LDA run on Ga4Al4NP7 (Cm) finished: V/N = 18.6 Å^3/atom